First-principles data

BN (space group F-43m), Cu on B's site, charge 0, spin 1, about C2v symmetry, nucleus: N with 3 B at 1.49 to 1.53 Å and 1 Cu at 1.79 Å, 1.79 Å from the atom with the most spin, mean of 2 alike by PBEsol on HSE06 geometries -> isotropic hyperfine parameter A_iso of ¹⁴N 1.49 MHz, ¹⁴N dipolar HFCC A_dip (A∥ = A_iso + 2A_dip) 3.24 MHz, quadrupolar coupling constant CQ for nitrogen-14 -1.42 MHz, Voronoi spin population of the atom 0.132 electrons
aluminum nitride (AlN), V_N–Sc_Al center, charge -2, spin 1/2, about C1 symmetry, nucleus: N with 4 Al at 1.85 to 1.98 Å, 3.55 Å from the atom with the most spin by r²SCAN on HSE06 geometries (remark: in a test radical the isotropic part was over 25% off the all-electron value) -> isotropic hyperfine parameter A_iso of ¹⁴N 24.8 MHz, ¹⁴N dipolar HFCC A_dip (A∥ = A_iso + 2A_dip) 2.18 MHz